Simulation summary

ordered Ba0.5Ca0.5Pd2Si2 (#5) | r²SCAN | formation energy per atom: -0.71 eV/atom
In5Se4Te4 (#10), (001) surface | r2SCAN+rVV10 | work function Φ: 4.86 eV